With transition-state theory on ωB97M-V//r²SCAN+rVV10, we obtain for the reaction C3H9OSi* + H* → C3H10OSi at a full inhibitor layer of (dimethylamino)trimethylsilane (bound by SiMe3(NMe2) + H* → SiC3H9* + C2H7N; 2.7 per nm²) on amorphous Al2O3 film surface with an areal OH density of 7.2/nm² (1.11 nm² surface unit cell) (remark: r2SCAN+rVV10 missed its lab check on layers' densities and losses; one patch of a glass that a learned potential made; the slab has a lower form) a forward activation energy from the Arrhenius equation at 250 °C of 0.52 eV, a log10 of the forward rate constant in s⁻¹ at 250 °C of 7.9, a log10(k_rev/s⁻¹) at 250 °C of 12.0, a −kB d ln k_des/d(1/T) of the gaseous product at 250 °C of 1.16 eV and a log10 k_des (k_des in s⁻¹) for the gaseous product at 250 °C of 7.9.